Simulation summary

Compound; Symmetry; Case; Functional; Computed electronic band gap [eV]
PtB (platinum monoboride); P-3m1; (10-10) facet, 13.3 Å thick; r2SCAN; 0.00